First-principles data

Calculations on HfCuAg (P4/nmm) with r²SCAN yield a Fermi-level density of states g(EF) in the presence of SOC of 0.34 per eV per atom.

Calculations on NiPt₂Cu intermetallic (P4/mmm, #123) with r²SCAN yield a Fermi-level density of states g(EF) in the presence of SOC of 0.72 per eV per atom and a binding energy per atom relative to free atoms (SOC included) of 4.81 eV per atom.

Calculations on BiMnO4 (I41md) with r2SCAN+U yield a Fermi-level density of states g(EF) in the presence of SOC of 0.11 per eV per atom.

With r²SCAN, we obtain for ScPdAu intermetallic (I4mm, #107) a Fermi-level density of states g(EF) in the presence of SOC of 0.54 per eV per atom.

Calculations on NdIr3 (R-3m) with r²SCAN yield a Fermi-level density of states g(EF) in the presence of SOC of 0.76 per eV per atom.

Calculations on Ta₃SiN₄ (Pm3̄m, #221) with r²SCAN yield a Fermi-level density of states g(EF) in the presence of SOC of 0.36 per eV per atom and a binding energy per atom relative to free atoms (SOC included) of 6.32 eV per atom.

Calculations on Y₂PtAg intermetallic (Fm3̄m, #225) with r²SCAN yield a Fermi-level density of states g(EF) in the presence of SOC of 0.64 per eV per atom.

With r²SCAN, we obtain for Y2Au2Zn3 (C2/m) a Fermi-level density of states g(EF) in the presence of SOC of 0.43 per eV per atom.

With r²SCAN, we obtain for Ca₂Pt₂AlSn₃ intermetallic (Cm, #8) a Fermi-level density of states g(EF) in the presence of SOC of 0.25 per eV per atom.

Calculations on WPd₆Au intermetallic (P4/mmm, #123) with r²SCAN yield a Fermi-level density of states g(EF) in the presence of SOC of 0.35 per eV per atom.

Calculations on Y₂RhPt intermetallic (P4/mmm, #123) with r²SCAN yield a Fermi-level density of states g(EF) in the presence of SOC of 0.53 per eV per atom and a binding energy per atom relative to free atoms (SOC included) of 5.70 eV per atom.

Calculations on Mg₄CuAu₂ intermetallic (R3̄m, #166) with r²SCAN yield a Fermi-level density of states g(EF) in the presence of SOC of 0.28 per eV per atom.